Computed values

crystal; system; method; remark; result
clean CoSi2(111) surface with Si–Co–Si trilayer termination; "surface Si atom (bonded to 3 Co and 3 Si, and to C of the adsorbate; level with the adsorbate-free surface's top heavy atom) beside reacted ZnEt2 (split into C2H5Zn (on Co and Si) and C2H5 (on Si)), at a coverage of 0.91/nm²"; RPBE ΔSCF on r²SCAN+rVV10 geometries; "its lab check passed, but had no case like this; other products may be lower"; "EB(Si 2p3/2) (EF = 0, calibrated to one experimental line) 99.05 eV; binding energy offset of the silicon 2p3/2 photoemission peak from the substrate's own peak -0.45 eV"
(101) surface of α-cristobalite SiO2 with Si-CH3 groups at a coverage of 4.9 nm⁻²; "surface Si atom (bonded to 3 O, and to Cl of the adsorbate; 2.3 Å below the adsorbate-free surface's top heavy atom) beside reacted Cl2 (split into CH3Cl (with CH3 from the slab, with no bond to the surface) and Cl (on Si)), at a coverage of 0.61/nm²"; PBEsol ΔSCF on r²SCAN+rVV10 geometries; "its lab check passed, but had no case like this; other products may be lower"; "BE(Si 2p3/2) relative to E_vac of the surface prior to adsorption (single-line experimental calibration) 107.71 eV; binding energy offset of the silicon 2p3/2 photoemission peak from the substrate's own peak 0.49 eV"
Si(100)-p(2×2) (clean, buckled dimers); "surface Si atom (bonded to 3 Si, and to O of the adsorbate; 0.3 Å below the adsorbate-free surface's top heavy atom; one of 2 alike) beside reacted H2O2 (split into 2 × OH (on Si)), at a coverage of 0.85/nm²"; PBEsol ΔSCF on r²SCAN+rVV10 geometries; other products may be lower; "BE(Si 2p3/2) relative to E_vac of the surface prior to adsorption (single-line experimental calibration) 104.96 eV; binding energy offset of the silicon 2p3/2 photoemission peak from the substrate's own peak 0.62 eV"
clean, dimerized Si0.5Ge0.5(100) with p(2x2) dimer buckling; "Si atom (in C4H12NSi; bonded to 2 C and N, and to Ge of the surface) of reacted SiMe2(NMe2)2 (split into C4H12NSi (on Ge and Si) and C2H6N (on Si)), at a coverage of 0.82/nm²"; HSE06 ΔSCF on r²SCAN+rVV10 geometries; "its lab check passed, but had no case like this; one random arrangement of the alloy; other products may be lower"; "BE(Si 2p3/2) relative to E_vac of the surface prior to adsorption (single-line experimental calibration) 106.09 eV; binding energy offset of the silicon 2p3/2 photoemission peak from the substrate's own peak 1.87 eV"
bare NiAl(110); Si atom (bonded to H and N, and to 2 Ni of the surface) of intact adsorbed SiH3(NEt2), coverage 1.08 per nm²; RPBE ΔSCF on r²SCAN+rVV10 geometries; its lab check passed, but had no case like this; EB(Si 2p3/2) (EF = 0, calibrated to one experimental line) 100.67 eV
bare (001) surface of C54-TiSi2; "surface Si atom (bonded to H, 3 Ti and 2 Si; 0.1 Å above the adsorbate-free surface's top heavy atom) beside reacted HCl (split into Cl (on Ti) and H (on Si and Ti)), at a coverage of 0.64/nm²"; PBEsol ΔSCF on r²SCAN+rVV10 geometries; "its lab check passed, but had no case like this; the thin slab distorts; the surface is metastable, as it has a lower form; includes a rearrangement of the slab; other products may be lower"; "EB(Si 2p3/2) (EF = 0, calibrated to one experimental line) 99.57 eV; binding energy offset of the silicon 2p3/2 photoemission peak from the substrate's own peak 0.41 eV"
bare TiN(100) surface; Si atom (bonded to N and 3 C) of intact adsorbed SiMe3(NMe2), at a coverage of 0.86/nm²; PBEsol ΔSCF on r²SCAN+rVV10 geometries; "its lab check passed, but had no case like this; the hole is probably overscreened in this small cell"; EB(Si 2p3/2) (EF = 0, calibrated to one experimental line) 102.33 eV
Si3N4 (amorphous, 4.3 NH2 + 4.3 NH per nm²); "surface Si atom (bonded to 3 N, and to C of the adsorbate; 2.4 Å below the adsorbate-free surface's top heavy atom) beside reacted CO (inserted into a surface Si-N bond), at a coverage of 0.86/nm²"; PBEsol ΔSCF on r²SCAN+rVV10 geometries; "its lab check passed, but had no case like this; one small patch, and a learned potential made the glass; the surface is metastable, as it has a lower form; other products may be lower"; "BE(Si 2p3/2) relative to E_vac of the surface prior to adsorption (single-line experimental calibration) 104.65 eV; binding energy offset of the silicon 2p3/2 photoemission peak from the substrate's own peak -0.46 eV"
bare (010) surface of NiSi (space group Pnma, b < a and b < c); "surface Si atom (bonded to 4 Ni, and to S of the adsorbate; level with the adsorbate-free surface's top heavy atom) beside reacted EtSH (split into C2H5S (on Si) and H (on Si)), at a coverage of 0.89/nm²"; PBEsol ΔSCF on r²SCAN+rVV10 geometries; "its lab check passed, but had no case like this; the thin slab distorts; the surface is metastable, as it has a lower form; other products may be lower"; "EB(Si 2p3/2) (EF = 0, calibrated to one experimental line) 99.65 eV; binding energy offset of the silicon 2p3/2 photoemission peak from the substrate's own peak -0.11 eV"
pristine Cu(111); "Si atom (in ClH2Si; bonded to 2 H and Cl, and to 3 Cu of the surface) of reacted SiH3Cl (split into ClH2Si (on Cu) and H (on Cu)), at a coverage of 1.14/nm²"; r²SCAN ΔSCF on r²SCAN+rVV10 geometries; "its lab check passed, but had no case like this; other products may be lower"; EB(Si 2p3/2) (EF = 0, calibrated to one experimental line) 100.27 eV
bare amorphous InGaZnO4; "Si atom (in Cl3Si; bonded to 3 Cl, and to O of the surface) of reacted SiCl4 (split into Cl3Si (on O and Zn) and Cl (on Ga)), coverage 0.86 per nm²"; PBEsol ΔSCF on r²SCAN+rVV10 geometries; "its lab check passed, but had no case like this; one small patch, and a learned potential made the glass; other products may be lower"; BE(Si 2p3/2) relative to E_vac of the surface prior to adsorption (single-line experimental calibration) 108.88 eV
fluorinated monoclinic HfO2(-111), with 18.3 F per nm²; Si atom (bonded to 3 C and Cl) of intact adsorbed SiMe3Cl, coverage 0.76 per nm²; r²SCAN ΔSCF on r²SCAN+rVV10 geometries; "its lab check passed, but had no case like this; the surface is metastable, as it has a lower form; a bond of the surface opens"; BE(Si 2p3/2) relative to E_vac of the surface prior to adsorption (single-line experimental calibration) 108.08 eV
bare Ru(0001); "Si atom (in C4H11OSi; bonded to O and 2 C, and to 2 Ru of the surface) of reacted SiMe3(OEt) (split into C4H11OSi (on Ru) and CH3 (on Ru)), coverage 0.99 per nm²"; RPBE ΔSCF on r²SCAN+rVV10 geometries; "its lab check passed, but had no case like this; other products may be lower"; EB(Si 2p3/2) (EF = 0, calibrated to one experimental line) 99.89 eV
bare RuAl(110) surface; "Si atom (in C2H6Si; bonded to 2 C, and to 2 Ru of the surface) of reacted SiMe3Cl (split into C2H6Si (on Ru), CH3 (on Ru) and Cl (on Al and Ru)), at a coverage of 1.00/nm²"; PBEsol ΔSCF on r²SCAN+rVV10 geometries; "its lab check passed, but had no case like this; other products may be lower"; EB(Si 2p3/2) (EF = 0, calibrated to one experimental line) 99.24 eV